Computed values

Within HSE06, the (0 1 0) face of Sr2MnWO6 (#14) (terminated by O over O, from the bulk band edges) is found to have an ionization potential of 5.91 eV.
The (101) surface of CaPtAl (Pnma) (ending in Ca over Pt) was studied in r2SCAN, where its surface energy per unit area equals 0.84 J m⁻².
Within r2SCAN, the (010) surface of M-type GdTaO4 (C2/c) (ending in 2 O over Gd) is found to have an outward displacement of the outermost O atoms relative to the slab centre of -0.02 Å.
Within r²SCAN+rVV10, ordered GeSe0.25S0.75 (#2) is found to have an energy above the convex hull of 27 meV atom⁻¹, a cohesion energy of 3.78 eV atom⁻¹ and a D_calc of 4.44 g/cm^3.
Within r2SCAN, Mo and Y on each other's sites in Y6MoO12 (R-3) (charge: 0) is found to have a total energy change on exchanging the positions of two nearby atoms of 1.56 eV.
Within r2SCAN, the (1 1 1) face of cubic perovskite EuPdH3 (terminated by a half-occupied layer of Pd over EuH3) is found to have a local moment on the europium atoms nearest the surface of 6.75 μ_B.
The (1 0 -2) face of C10H14N2O8P2Zn2 (#14) (terminated by H over O, PO (out of CPO), Zn (out of ZnH) and 2 O, from the bulk band edges) was studied in HSE06, where its ionization potential equals 8.36 eV.
The (0 0 1) face of B2AsP (#122) (terminated by a half-occupied layer of B over AsP) was studied in r2SCAN, where its bulk CBM minus lowest unoccupied surface-state energy equals 0.73 eV and its mean in-plane tensile surface stress equals 2.2 N/m.
The (0 1 1) face of Ca2RhCuGa (#44) (terminated by Ca over Rh) was studied in r2SCAN, where its E_vac − E_F equals 3.08 eV.
Within HSE06, a random mixed crystal of Al1.25In0.75O3 (#167) is found to have a calculated band gap including spin-orbit coupling of 4.63 eV.
Within r2SCAN, the (1 1 0) face of LaGaTiO5 (#15) (terminated by O over LaGaO) is found to have a surface energy per unit area of 1.16 J m⁻².
Within r²SCAN with HSE06 band edges, N on the Sb site (N_{Sb}) in Hf2Pd2AlSb (#122) (remark: further charges may be stable) is found to have a number of unpaired electrons in the -1 charge state of 1.
The vacancy–vacancy complex (V_{Mg}–V_{Mg}) in rock-salt magnesium monoxide was studied in HSE06, where its metastable double acceptor level (1−/2−) above E_v equals 0.93 eV and its metastable double acceptor level (1−/2−) below E_c equals 5.61 eV.
Within DD-RSH-CAM, a Lu self-interstitial (Lu_{i}) in CaLu2O4 (#62) is found to have a transition level (3+/1+) above E_v of 5.45 eV, a transition level (3+/1+) below E_c of 1.40 eV, a donor level (1+/0) above E_v of 5.57 eV and a donor level (1+/0) below E_c of 1.28 eV.
Within r2SCAN, the (01-12) surface of TbMo6S8 (R-3) (ending in S over half a plane of S and Mo) is found to have an E_vac − E_F of 5.15 eV.
A neutral Sc vacancy (V_{Sc}) in ScCuSi (#189) (Sc-rich) was studied in r2SCAN, where its energy of formation equals 3.64 eV.